Simulation summary

r2SCAN run on As3Cd4K in #123 finished: magnetic moment = 0.0 μB per atom